Q: What does DFT-r2SCAN give for an O vacancy with Mg in place of Hf beside it near the interface of amorphous HfO2 on amorphous In2O3 (0.6 Å into the amorphous In2O3 from interface 1) (remark: one site in one model; a metastable level in HSE06; the glass itself may hold the carrier; involves a charge at which the stack's own anions bond to each other; the same calculation in HSE06 missed its lab check)?
A: The transition level above valence band of amorphous In2O3 (+2/+1) is 0.73 eV.